Simulation summary

formula, space group, theory, reflectance at a wavelength of 450 nm [%], reflectance at a wavelength of 550 nm [%], reflectance at a wavelength of 633 nm [%], reflectance at a wavelength of 650 nm [%]
orthorhombic InPtRhZn, Pmmm, r2SCAN, 47, 53, 57, 57
tetragonal RuV8, I4/mmm, r2SCAN, 55, 59, 60, 60
Ti4AuSi4, C2/m, r2SCAN, 43, 50, 52, 52
trigonal Lu2CH2, P-3m1, r2SCAN, 28, 36, 35, 34
tetragonal Co2GePY, I4mm, r2SCAN, 40, 39, 41, 41
tetragonal Ge3La2PdPt4, P-4m2, r2SCAN, 42, 50, 51, 52
Sr3LaCu2O8, Amm2, r2SCAN, 24, 29, 33, 35
orthorhombic DyGePd2, Pnma, r2SCAN, 46, 54, 54, 54
orthorhombic Au2In6Pt, Immm, r2SCAN, 73, 57, 55, 58
cubic AsS3Y4, Pm-3m, r2SCAN, 11, 23, 70, 73
BaMg5, F-43m, r2SCAN, 77, 78, 81, 80
tetragonal AgCa2Pt4Si3, P-4m2, r2SCAN, 43, 60, 60, 61
C14 TiZn2, -, r2SCAN, 50, 53, 57, 57
Sr3MgZn2, P4/mmm, r2SCAN, 58, 59, 63, 64
Au5Sn, R32, r2SCAN, 59, 69, 76, 77
tetragonal CrNb6Ru, I4/mmm, r2SCAN, 58, 60, 63, 63